{"formula": "CoSi2", "sg": "Fm-3m", "case": "randomly placed interstitial C atoms, 12.1 per 100 lattice sites, begun on the site that a DFT search chose, begun with parallel moments", "xc": "r2SCAN on PBEsol geometries", "remark": "the interstitials may not be on their most stable site; many defects may have changed form on relaxing; some light atoms bonded to each other; not fully relaxed; this functional tends to overestimate metals' moments", "electronic density of states at the Fermi energy, N(EF) [states/(eV atom)]": 0.25}
{"formula": "Al3Ir", "sg": "P63/mmc", "case": "free-standing 0.43 nm diameter [2-1-10] nanowire, 4 atoms per repeat, as Al3Ir", "xc": "r2SCAN", "remark": "magnetic here, unlike the bulk, perhaps spuriously; another spin state competes", "electronic density of states at the Fermi energy, N(EF) [states/(eV atom)]": 0.275}
{"formula": "HfN", "sg": "Fm-3m, cubic", "case": "random distribution of W on the Hf sublattice, 12.0 defects per 100 lattice sites, i.e. 24% of the Hf sublattice", "xc": "r2SCAN on PBEsol geometries", "electronic density of states at the Fermi energy, N(EF) [states/(eV atom)]": 0.24}
{"formula": "Ru2Al3", "sg": "I4/mmm, tetragonal", "case": "anti-site disordering, chemical long-range order 0.50 (1 ordered, 0 random), spin-polarized from a ferromagnetic start", "xc": "LDA on PBEsol geometries", "remark": "a cell changed shape, which a film might not allow; relaxed without spin", "electronic density of states at the Fermi energy, N(EF) [states/(eV atom)]": 0.50, "ΔE per atom with respect to the ideal crystal [eV/atom]": 0.272}
{"formula": "Ta2Si", "sg": "I4/mcm, tetragonal", "case": "freestanding (101) thin film (t = 0.78 nm), 12-atomic-layer slab, Ta-terminated on both sides, unrelaxed spacing of 0.34 Å to the subsurface Si layer", "xc": "PBEsol + non-self-consistent spin-orbit coupling on rescaled r2SCAN geometries", "electronic density of states at the Fermi energy, N(EF) [states/(eV atom)]": 0.731}
{"formula": "Re", "sg": "P63/mmc, hexagonal", "case": "freestanding (10-10) thin film (t = 0.48 nm), 4 atomic layers, Re termination top and bottom, bulk-truncated d12 = 0.80 Å", "xc": "PBEsol + non-self-consistent spin-orbit coupling on rescaled r2SCAN geometries", "electronic density of states at the Fermi energy, N(EF) [states/(eV atom)]": 0.787}
{"formula": "TiAl", "sg": "P4/mmm, tetragonal", "case": "free-standing wire, 1.71 nm across and running along [110],, indices of the four-atom cell, 40 atoms per repeat, Al20Ti20", "xc": "RPBE on rescaled r2SCAN geometries", "electronic density of states at the Fermi energy, N(EF) [states/(eV atom)]": 1.01}
{"formula": "WC", "sg": "P-6m2, hexagonal", "case": "freestanding (11-20) thin film (t = 3.06 nm), thickness of 21 atomic planes", "xc": "PBEsol on rescaled r2SCAN geometries", "remark": "functionals differ widely on its moments", "electronic density of states at the Fermi energy, N(EF) [states/(eV atom)]": 0.215}